First-principles data

formula; system; functional; remark; electronic free energy relative to AbA BcB stacking with 3×10¹³ electrons per cm² [meV per unit cell]
AbA CaC-stacked parallel heterobilayer of MoSe2 atop WSe2; sites lettered from the bottom, anions in capitals, strained to a common lattice, doped by two symmetric gates, carriers at 300 K, atoms held fixed; rev-vdW-DF2 with spin-orbit coupling; not checked against measurements; 0.97
a bilayer of MoSSe (S-Mo-Se from the bottom) on MoSSe (Se-Mo-S from the bottom) midway between AbA BcB and AbA CaC stacking; sites lettered from the bottom, anions in capitals, doped by two symmetric gates, carriers at 300 K, atoms held fixed; LDA; not checked against measurements; 21.29
a bilayer of WSSe (S-W-Se from the bottom) on WSSe (Se-W-S from the bottom) midway between AbA BcB and AbA CaC stacking; sites lettered from the bottom, anions in capitals, doped by two symmetric gates, carriers at 300 K, atoms held fixed; LDA; not checked against measurements; 19.19
bilayer MoS2 (0° twist, halfway between AbA BcB and AbA CaC); sites lettered from the bottom, anions in capitals, doped by two symmetric gates, carriers at 300 K, atoms held fixed; rev-vdW-DF2 with spin-orbit coupling; not checked against measurements; 16.14